p(2×2)-reconstructed Ge(100) slab (initially adsorbate-free, tilted dimers) with F added at a surface density of 12.5 nm⁻², recoil ejection of GeF from the surface, outward normal recoil direction for the entire GeF unit, held by 2 Ge-Ge and 2 Ge-F bonds to the surface, Ge 1.73 Å below the uppermost atom, 1.28 nm² slab at 0 K / RPBE on r²SCAN geometries (remark: the same calculation in r2SCAN missed its lab check on differences between elements' cohesive energies) / frozen-geometry removal energy E_rem of neutral GeF: 3.80 eV